formula, symmetry, theory, result
Cu2Ga2SO3, "Cm, No. 8", HSE06, computed minimum direct band gap 1.461 eV
Ga2AlAsSb2, "I-4m2, No. 119", PBEsol, V/N 21.3 Å^3/atom
MoWO4Cl4, "Pm, No. 6", SCAN+rVV10, formation energy -1.71 eV atom⁻¹
YHfSb (yttrium hafnium antimonide), "I4/mmm, No. 139", r2SCAN+rVV10, V/N 24.7 Å^3/atom